1. NaGdO₂ [I4₁/amd]: r2SCAN heat of formation -2.95 eV atom⁻¹
2. BaPt₂In₃ [P6/mmm]: r2SCAN magnetization M 0.00 Bohr magnetons per atom
3. Tb₁₁Ni₄In₉ [Cmmm]: r2SCAN (remark: 4f levels left out) calculated energy band gap 0.00 eV
4. BaPd₃Au₂ [Cmmm]: r2SCAN magnetization M 0.00 Bohr magnetons per atom
5. Ti₁₁RhB₂₄ [R3̄m]: r2SCAN volume per atom 8.5 Å³ per atom
6. LiC₅O₄NH₈ [P1]: r2SCAN electronic part of the relative permittivity at the r²SCAN level 2.52
7. Ca₂₄Co₅TiO₃₆ [P3̄]: r2SCAN+U density 3.89 g cm⁻³, energy above the convex hull of competing phases 29 meV per atom
8. L10 PtZn: r2SCAN+rVV10 calculated energy band gap 0.00 eV
9. Ga (gallium) [Cmce]: r2SCAN+rVV10 magnetization M 0.00 Bohr magnetons per atom
10. Sr₅Sb₂O₂ [Ima2]: r2SCAN+rVV10 density 4.50 g cm⁻³, energy above the convex hull of competing phases 68 meV per atom, crystal binding energy relative to isolated atoms 4.36 eV atom⁻¹
11. Hf₃Ge [P4₂/n]: r2SCAN density 12.47 g cm⁻³, energy above the convex hull of competing phases 19 meV per atom, crystal binding energy relative to isolated atoms 6.26 eV atom⁻¹, N(EF) 0.76 per eV per atom
12. Ho₅Tl₃(213) surface [I4/mcm]: r2SCAN surface energy per unit area 1.13 J m⁻²
13. ReTe₂ (rhenium ditelluride) [P1̄], (001) face: HSE06, as a correction to r2SCAN+rVV10 IP (HSE06) 4.18 eV, hybrid-functional (HSE06) electron affinity at the most stable facet 3.80 eV
14. Fe₂Zn [Cmcm]: r2SCAN average energy of a set of vacancies 0.96 eV
15. ordered Sb₂Te₁.₅Se₁.₅ [Cm]: r2SCAN+D4 volume per atom 30.4 Å³ per atom
16. HfTi₂C [Cmmm]: r2SCAN magnetization M 0.00 Bohr magnetons per atom
17. Ca₂Pt₉Ge₃ [C2/c]: r2SCAN incompressibility 173 GPa
18. Mn₂TaSe₆ [R3̄]: r2SCAN+rVV10 magnetization M 0.78 Bohr magnetons per atom
19. Pd₃Bi₂P [Cmc2₁]: r2SCAN volume per atom 19.8 Å³ per atom
20. Fe₆Ga [C2/m], neutral V_Fe center, Fe-rich regime: r2SCAN defect formation enthalpy ΔHf 1.69 eV
21. MnGaAl [P4/nmm]: r2SCAN G 41 GPa, Young modulus 107 GPa
22. Hf₅Rh₂In₄ [Pbam], neutral V_Hf center, Hf-rich regime: r2SCAN defect formation enthalpy ΔHf 1.16 eV
23. Ca₈P₅Se [I4̄]: r2SCAN+rVV10 density 2.79 g cm⁻³, energy above the convex hull of competing phases 23 meV per atom, crystal binding energy relative to isolated atoms 4.19 eV atom⁻¹, N(EF) 0.47 per eV per atom
24. Sc₂Ti₃Si₄ [Pnma]: r2SCAN density 3.88 g cm⁻³, energy above the convex hull of competing phases 8 meV per atom, crystal binding energy relative to isolated atoms 5.39 eV atom⁻¹, N(EF) 0.75 per eV per atom
25. Ca₅Al₂Sb₆ [Pbam]: HSE06+D3 heat of formation -0.93 eV atom⁻¹
26. HgBeS₂ [I4̄2d], neutral V_S center, S-rich regime: HSE06 defect formation enthalpy ΔHf 2.03 eV
27. SnGeSe2 [Pmc21], neutral Ge vacancy: r2SCAN+rVV10 total magnetic moment change ΔM upon vacancy formation 0.00 μ_B
28. AgAlSeS [Cc]: HSE06 calculated energy band gap 2.72 eV
29. Ba₂MgTe₃ [Pnma]: r2SCAN+rVV10 magnetization M 0.00 Bohr magnetons per atom
30. Mg₃TaIr₄ [P4/mmm]: r2SCAN incompressibility 193 GPa
31. Li₂MgGeO₄ (lithium magnesium germanate) [Pc]: r2SCAN density 3.35 g cm⁻³, energy above the convex hull of competing phases -15 meV per atom, crystal binding energy relative to isolated atoms 4.87 eV atom⁻¹
32. SrCaSiO₄ (calcium strontium orthosilicate) [Pnma]: HSE06 calculated energy band gap 5.74 eV